Calculated properties

ordered Zr0.5Ti0.5S3 [Pm] by r2SCAN+D3(BJ) → average nearest-neighbor distance for sulfur atoms 2.210 Å
Ba3OS2 [P-3m1], uniaxially strained by +1.6% along [1-100] by DFT-LDA → volume per atom 27 A^3/atom
V5Mo [C2/m] by WC → computed bandgap energy 0.0 eV
PbZn3SeTe3 [Pmm2], fixed PbCd3SeTe3 cell by r2SCAN+rVV10 → computed bandgap energy 1.1 eV
BeGaAlSe4 [I-4] by PET-OMAD-S (machine-learned potential) (remark: without LO-TO splitting) → highest Γ-point phonon frequency 487 cm-1
TiNiAl [P63/mmc] by r²SCAN → lowest q = 0 optical phonon frequency ν_opt (minus sign if imaginary) 73.93 cm-1
TiSn2Se6 [P-31m], fixed TiSn2S6 cell by HSE06+D3(BJ) → lowest q = 0 optical phonon frequency ν_opt (minus sign if imaginary) -55.05 cm-1
chalcopyrite ZGP, -0.5% biaxial strain parallel to (110) by HSEsol+SOC → computed direct gap Eg,dir 1.852 eV, ΔE vs. the undeformed cell 0.594 meV/atom, average in-plane stress (σxx + σyy)/2 (tensile > 0) -0.979 GPa [experiment: unstrained ZnGeP2 (I-42d): smallest direct gap 2.39 eV (300 K, reflectance spectra)]